First-principles data

| Crystal | Theory | Shortest distance to an Ir atom at the transition state of the lowest-barrier hop [Å] | hTS of the easiest hop (zero at the clean surface's outermost atom) [Å] | Bader charge at the transition state of the lowest-barrier hop [e] | Unsigned Hirshfeld spin moment of the adatom in the transition state for the easiest hop [μ_B] |
|---|---|---|---|---|---|
| a single Pd adatom on Ir(111) | r2SCAN+rVV10 | 2.52 | 2.10 | 0.07 | 0.00 |